First-principles data

r2SCAN predicts that Ti2NbC3 (Pnma) has a net spin moment of 0.0 μB/atom. r2SCAN predicts that Ta₂Ti₂CuSr₂NaO₁₂ (P4₂/n, tetragonal) has a net spin moment of 0.0 μB/atom. r2SCAN gives Cr₄Mn₃Zn₂SbSe₃S₅ (P31m, trigonal) (remark: the magnetic order is undecided) a net spin moment of 1.7 μB/atom. r2SCAN predicts that GeSi2O6 (C2) has a net spin moment of 0.0 μB/atom. r2SCAN predicts that boron nitride (F-43m, cubic) has a net spin moment of 0.0 μB/atom. r2SCAN predicts that Ti5Si4 (Pnma) has a net spin moment of 0.0 μB/atom. r²SCAN+rVV10 predicts that Cd₅OS₄ (P-4m2, tetragonal) has a net spin moment of 0.0 μB/atom.